DFT results

We ran PET-MAD-S 1.6 (machine-learned potential) on V3Sb2 (R-3m) and found that its formation energy is -0.2 eV per atom.

We ran DFT-LDA on a film, in (111) orientation, of intermetallic NbZn3 (~9 Å thick) and found that its computed Eg is 0.0 eV.

When the (110) surface of Al2Cu (Pmmm) (8.7 Å film) is calculated with MS2 (remark: doubtful: it includes the strain energy of another functional's geometry), the surface energy per unit area is 1.0 J m⁻².

When an ultrathin sheet of zirconium vanadium sulfide (ZrVS4) is calculated with GGA-PBEsol, the mean density of states in a window of roughly ±0.4 eV centred on EF is 0.508 states/eV per atom, the spin polarization near the Fermi level is 60.93 %, the average in-plane Young's modulus Y2D is 67.33 N/m and the highest spin moment of any atom is 0.803 Bohr magnetons.

When chalcopyrite copper gallium ditelluride(110) surface (I-42d, No. 122) (4.2 Å thick film) is calculated with MACE-MPA-0 (machine-learned potential), the surface energy per unit area is 0.3 J m⁻².

When Sr2CaMgC4O12 (Pm, No. 6) is calculated with TPSS, the electron effective mass is 2.17 m_e.

When a neutral Al-on-Ag antisite in intermetallic AgAl3 (Cmmm, No. 65) (Ag-rich case, periodic cell with 32 atoms) is calculated with PET-MAD-S 1.6 (machine-learned potential), the ΔEf is 0.0 eV.

We ran GGA-PBE on Al7InN4P4 (Cm) (remark: doubtful) and found that its direction-averaged hole mass mh (harmonic mean) is 0.446 m_e.

We ran GGA-PBEsol on PtNiGeSi(010) surface (Pmc21, No. 26) (12.0 Å thick film) and found that its mean density of states in a window of roughly ±0.2 eV centred on EF is 0.487 states/eV per atom.

When the (11-20) surface plane of barium copper phosphide (BaCuP) (P63/mmc, No. 194) (6.3 Å thick film) is calculated with GGA-PBE, the ionization energy is 3.2 eV.

We ran HSE06@PBE on h-BN-type magnesium monoxide(11-20) surface (10.5 Å thick film) and found that its electron affinity (EA) is 1.9 eV. In the lab, MgO (Fm-3m) shows an electron affinity of 1 eV.

When nickelic oxide(0001) surface (R-3c, No. 167) (8.8 Å thick film) is calculated with DFT-LDA, the density of states at the Fermi energy is 0.351 states/eV per atom, the spin polarization near the Fermi level is 13.10 % and the highest spin moment of any atom is 1.309 Bohr magnetons.